Computed values

## wurtzite ZnO with 16.7% Li and 16.7% Y on the cation sublattice, σ = 0, monodomain, single SQS configuration, Zn$_{32}$Li$_{8}$Y$_{8}$O$_{48}$
HSE06 hybrid DFT results
remark: not checked against measurements
stress-form piezoelectric constant (e33): 1.53 C m⁻²
stress-form piezoelectric constant (e31): -0.45 C m⁻²
stress-form piezoelectric constant (e15): -0.35 C m⁻²
thin-film piezoelectric stress constant e31,f (clamped): -1.28 C m⁻²

## polar orthorhombic (Pca21) HfO2 with Ca on 6.25% of the cation sites and compensating vacancies on 3.12% of the O sites, (001) film at +2% biaxial strain, one quasi-random Hf30Ca2O62 cell, single domain, axis 1 the long one and 3 along the polarization as counted from fluorite
r2SCAN meta-GGA results
remark: not checked against measurements
stress-form piezoelectric constant (e33): -1.86 C m⁻²
stress-form piezoelectric constant (e31): -3.24 C m⁻²
stress-form piezoelectric constant (e32): -2.02 C m⁻²
stress-form piezoelectric constant (e15): -0.69 C m⁻²
stress-form piezoelectric constant (e24): 0.25 C m⁻²

## wurtzite AlN with 16.7% Ca and 16.7% Ti on the cation sublattice, (0001)-oriented film at -3% biaxial strain, single Al$_{32}$Ca$_{8}$Ti$_{8}$N$_{48}$ special quasirandom structure, monodomain
DFT-LDA results
remark: not checked against measurements
stress-form piezoelectric constant (e33): 1.12 C m⁻²
stress-form piezoelectric constant (e31): -0.75 C m⁻²
stress-form piezoelectric constant (e15): -0.55 C m⁻²
thin-film piezoelectric stress constant e31,f (clamped): -1.24 C m⁻²

## orthorhombic Pca2₁ Hf$_{0.5}$Zr$_{0.5}$O$_{2}$, film orientation (111), biaxial strain -3%, alloy model: one Hf$_{16}$Zr$_{16}$O$_{64}$ SQS, domain state: single, tensor axes: 1 = long axis, 3 = P direction from the fluorite reference
r2SCAN meta-GGA results
remark: not checked against measurements
stress-form piezoelectric constant (e33): -2.08 C m⁻²
stress-form piezoelectric constant (e31): -1.28 C m⁻²
stress-form piezoelectric constant (e32): -1.88 C m⁻²
stress-form piezoelectric constant (e15): -0.15 C m⁻²
stress-form piezoelectric constant (e24): 0.79 C m⁻²